Calculated properties

crystal & symmetry & case & theory & result \\
\hline
Nb3CrB7 & Cmcm & (113) surface, ending in B over NbCrB4 & r2SCAN & atom-projected moment m of the Cr atoms closest to the surface 1.78 μ_B \\
Ba2MnScS5 & #36 & (010)-oriented surface, S termination above S and Mn, from the bulk band edges & HSE06 & valence band maximum below the vacuum level 5.9 eV \\